Computed values

a substrate-free HfO$_{2}$ film with a thickness of 6 cation layers, cut parallel to the (001) plane of the polar Pca21 crystal (polar axis along c, 1×2 supercell (52 Å²) with 2 OH⁻ adsorbed on the positive surface and 2 H⁺ on the negative surface, 2 Dy substituting for Hf and 1 oxygen vacancy, dopants in the outermost cation layer of the negative polar surface) was studied in r2SCAN+rVV10 (remark: not checked against measurements), where its average effective coordination number (ECN) of dysprosium atoms equals 5.35, its ⟨d$_{bond}$⟩ of Dy equals 2.232 Å, its average Bader effective charge of Dy equals 2.12 e, its closest Dy···Dy contact distance equals 5.18 Å, its closest Dy-to-O-vacancy distance equals 2.13 Å and its mean bond-vector change far from the dopant atoms equals 0.01 Å.